Computed values

formula	symmetry	functional	result
BaSrEuBiO₆	P1̄, #2	r2SCAN meta-GGA	Ba 5p orbital occupancy per atom 5.9; barium 5p band centre (filled states only, valence band top at zero) -11.05 eV; Eu 5d orbital occupancy per atom 1.3; europium 5d band centre (filled states only, valence band top at zero) -2.79 eV; Eu 4f orbital occupancy per atom 6.2; europium 4f band centre (filled states only, valence band top at zero) -0.98 eV
Tc-Ru compound Tc₃Ru	P6₃/mmc, #194	r2SCAN meta-GGA	Tc 4d orbital occupancy per atom 6.0; occupied Tc 4d band center relative to the Fermi level -2.74 eV; Ru 4d orbital occupancy per atom 7.2; occupied Ru 4d band center relative to the Fermi level -2.90 eV
thallium zinc tin sulfide (Tl₂ZnSnS₄)	I4̄2m, #121	r2SCAN+rVV10	Tl 6s orbital occupancy per atom 1.8; thallium 6s band centre (filled states only, valence band top at zero) -4.40 eV; Tl 6p orbital occupancy per atom 1.0; Zn 3d orbital occupancy per atom 10; zinc 3d band centre (filled states only, valence band top at zero) -6.41 eV; Sn 5s orbital occupancy per atom 1.2
EuMnNH₂	P4/mmm, #123	r2SCAN meta-GGA	N 2p orbital occupancy per atom 4.1; occupied N 2p band center relative to the Fermi level -3.62 eV; H 1s orbital occupancy per atom 1.1; occupied H 1s band center relative to the Fermi level -6.06 eV
titanium gallium telluride (Ti₅GaTe₂)	I4/mcm, #140	r2SCAN meta-GGA	Ti 3d orbital occupancy per atom 3.1; occupied Ti 3d band center relative to the Fermi level -1.54 eV; Ga 4s orbital occupancy per atom 1.1; occupied Ga 4s band center relative to the Fermi level -7.12 eV; Ga 4p orbital occupancy per atom 2.7; occupied Ga 4p band center relative to the Fermi level -2.95 eV
Ba₃Co₃(TeO₆)(PO₄)₂	P321, #150	r2SCAN+U	Te 5s orbital occupancy per atom 0.7; tellurium 5s band centre (filled states only, valence band top at zero) -9.54 eV; Te 5p orbital occupancy per atom 1.2; tellurium 5p band centre (filled states only, valence band top at zero) -5.65 eV; O 2p orbital occupancy per atom 5.2; oxygen 2p band centre (filled states only, valence band top at zero) -3.43 eV
C6H16N6O10Zn	C2/c	r2SCAN+rVV10	N 2p orbital occupancy per atom 4.2; nitrogen 2p band centre (filled states only, valence band top at zero) -4.86 eV; H 1s orbital occupancy per atom 0.5; hydrogen 1s band centre (filled states only, valence band top at zero) -7.29 eV
La-Y-Ni compound LaY₃Ni₈	R3m, #160	r2SCAN meta-GGA	La 5d orbital occupancy per atom 2.8; occupied La 5d band center relative to the Fermi level -2.69 eV; La 4f orbital occupancy per atom 0.3; occupied La 4f band center relative to the Fermi level -1.84 eV; Y 4d orbital occupancy per atom 2.3; occupied Y 4d band center relative to the Fermi level -2.62 eV
strontium gallium aluminum sulfide (Sr₂GaAlS₅)	Cmc2₁, #36	r2SCAN meta-GGA	Ga 4s orbital occupancy per atom 0.9; gallium 4s band centre (filled states only, valence band top at zero) -7.48 eV; Ga 4p orbital occupancy per atom 1.7; Al 3p orbital occupancy per atom 1.6; S 3p orbital occupancy per atom 5.0; sulfur 3p band centre (filled states only, valence band top at zero) -1.96 eV
thallium beryllium indium fluoride (TlBeInF₄)	P2₁/m, #11	r2SCAN meta-GGA	Tl 6s orbital occupancy per atom 1.8; thallium 6s band centre (filled states only, valence band top at zero) -4.49 eV; Tl 6p orbital occupancy per atom 0.5; thallium 6p band centre (filled states only, valence band top at zero) -5.04 eV; In 5s orbital occupancy per atom 1.5; indium 5s band centre (filled states only, valence band top at zero) -2.78 eV
La2Au3Al6	P-62m	r2SCAN meta-GGA	Al 3p orbital occupancy per atom 2.2; occupied Al 3p band center relative to the Fermi level -3.05 eV
Zn2In2O5	P63/mmc	r2SCAN meta-GGA	Zn 3d orbital occupancy per atom 9.9; zinc 3d band centre (filled states only, valence band top at zero) -4.13 eV; In 5s orbital occupancy per atom 0.5; indium 5s band centre (filled states only, valence band top at zero) -4.84 eV; In 5p orbital occupancy per atom 0.7; indium 5p band centre (filled states only, valence band top at zero) -3.22 eV
scandium indium oxide (Sc₃InO)	Cmcm, #63	r2SCAN meta-GGA	O 2p orbital occupancy per atom 4.9; occupied O 2p band center relative to the Fermi level -6.35 eV
KCu2InCl6	R-3	r2SCAN+rVV10	K 3p orbital occupancy per atom 6.0; potassium 3p band centre (filled states only, valence band top at zero) -13.23 eV; Cu 3d orbital occupancy per atom 9.8; copper 3d band centre (filled states only, valence band top at zero) -0.60 eV; In 5s orbital occupancy per atom 0.9; indium 5s band centre (filled states only, valence band top at zero) -8.05 eV
calcium rhodium gallium silicide (CaRh₃GaSi)	P6̄m2, #187	r2SCAN meta-GGA	Si 3p orbital occupancy per atom 2.7; occupied Si 3p band center relative to the Fermi level -4.01 eV
NaSiP	Cmcm, #63	r2SCAN meta-GGA	Si 3p orbital occupancy per atom 2.6; P 3p orbital occupancy per atom 4.1; occupied P 3p band center relative to the Fermi level -3.12 eV
francium thorium bromide (Fr₂ThBr₆)	Fm3̄m, #225	r2SCAN+rVV10	Th 6d orbital occupancy per atom 2.2; Th 5f orbital occupancy per atom 0.6; thorium 5f band centre (filled states only, valence band top at zero) -0.63 eV; Br 4p orbital occupancy per atom 5.4; bromine 4p band centre (filled states only, valence band top at zero) -1.01 eV
Cs6PbS4	P63mc	r2SCAN+rVV10	Cs 5p orbital occupancy per atom 5.9; cesium 5p band centre (filled states only, valence band top at zero) -9.07 eV; Pb 6s orbital occupancy per atom 1.9; lead 6s band centre (filled states only, valence band top at zero) -7.03 eV; Pb 6p orbital occupancy per atom 1.8; S 3p orbital occupancy per atom 5.2
C₈H₁₆BrCoN₄O₅	P2₁/m, #11	r2SCAN+rVV10	C 2p orbital occupancy per atom 2.8; carbon 2p band centre (filled states only, valence band top at zero) -5.58 eV; O 2p orbital occupancy per atom 4.6; oxygen 2p band centre (filled states only, valence band top at zero) -5.02 eV; Br 4p orbital occupancy per atom 5.5; bromine 4p band centre (filled states only, valence band top at zero) -1.71 eV
BaGeV₂O₈	C2/m, #12	r2SCAN meta-GGA	Ba 5p orbital occupancy per atom 5.9; barium 5p band centre (filled states only, valence band top at zero) -10.17 eV; Ge 4s orbital occupancy per atom 0.5; germanium 4s band centre (filled states only, valence band top at zero) -7.43 eV; Ge 4p orbital occupancy per atom 0.9; germanium 4p band centre (filled states only, valence band top at zero) -4.78 eV
CsHSeO₃	P1̄, #2	r2SCAN meta-GGA	Cs 5p orbital occupancy per atom 6.0; cesium 5p band centre (filled states only, valence band top at zero) -6.33 eV; H 1s orbital occupancy per atom 0.4; hydrogen 1s band centre (filled states only, valence band top at zero) -6.53 eV; Se 4p orbital occupancy per atom 2.2; selenium 4p band centre (filled states only, valence band top at zero) -4.51 eV
strontium rhodium silicide (Sr₂Rh₂Si)	C2/c, #15	r2SCAN meta-GGA	Rh 4d orbital occupancy per atom 8.7; occupied Rh 4d band center relative to the Fermi level -2.20 eV; Si 3p orbital occupancy per atom 2.9; occupied Si 3p band center relative to the Fermi level -3.35 eV
Sc5Rh6In	Cmmm	r2SCAN meta-GGA	In 5p orbital occupancy per atom 2.3; occupied In 5p band center relative to the Fermi level -3.51 eV
LaZnGa2	Pnma	r2SCAN meta-GGA	La 5d orbital occupancy per atom 2.2; occupied La 5d band center relative to the Fermi level -2.01 eV; La 4f orbital occupancy per atom 0.1; occupied La 4f band center relative to the Fermi level -1.45 eV; Zn 3d orbital occupancy per atom 9.9; occupied Zn 3d band center relative to the Fermi level -7.36 eV